Calculations on the reaction AlH2(CH3CH(CH3)O)* → AlH(CH3CH(CH3)O)* + H* on Al-terminated Al3Ti(110) with harmonic transition-state theory on r2SCAN+rVV10//rev-vdW-DF2 (remark: the same calculation in rev-vdW-DF2 missed its lab check on barriers) yield a lg(k_fwd/s⁻¹) at 200 °C of 9.4, a lg(k_fwd/s⁻¹) at 300 °C of 10.1, a lg(k_fwd/s⁻¹) at 400 °C of 10.6, a log10 of the backward rate constant in site⁻¹ s⁻¹ at 300 °C and unit coverages of 10.1 and a log10 of the probability of reaction per surface impingement from the gas at 300 °C of 0.0.
Calculations on Ni on Pb's site in tetragonal PbTiO3 [P4mm] with HSE06 (remark: this method missed its lab check on levels) yield a ZPL energy for hole capture by the -1 charge state of 2.31 eV, a structural relaxation energy after a defect of charge -1 captures a hole of 1.30 eV, a ⟨ħω⟩ (h⁺ capture, initial q = -1) of 64 meV, a lower-bound estimate of the Huang–Rhys parameter S for hole trapping in charge state -1 of 20.2, a classical barrier for nonradiative hole capture in charge state -1 of 0.20 eV and a peak emission energy E_em for hole capture at charge -1 (if radiative) of 1.01 eV.
Calculations on the gas-phase ion-pair formation e⁻ + GaBr3(NCMe) → GaBr2(NCMe)⁺ + Br⁻ + e⁻ (NCMe: acetonitrile) with PBE0-D3(BJ)//ωB97X-D3(BJ) (remark: not checked against measurements) yield an E_th (thermochemical, 0 K) of 6.68 eV.
With LAK on r2SCAN geometries, we obtain for an In atom (bonded to 6 O at 2.14 to 2.30 Å) in a-InGaZnO4 (low density, 5.24 g/cc) (defect-free quenched configuration #2) (remark: such values missed their lab check, which had only other elements; a learned potential made the glass) a ¹¹⁵In NQCC (C_Q) of 57 MHz.